First-principles data

* interstitial O in amorphous InGaZnO4 of low density (5.53 g/cm³), at a site where it rests at charge 0 as a peroxide ion, with O bonded to Zn at 2.05 Å, Zn at 2.05 Å, Zn at 2.35 Å, and O bonded to Zn at 2.14 Å, In at 2.20 Å, In at 2.26 Å: HISS (remark: a learned potential made the glass; not checked against measurements, and a related check on crystals missed; a single hole may be bound too weakly; one site in one model) effective U parameter (correlation energy) -0.42 eV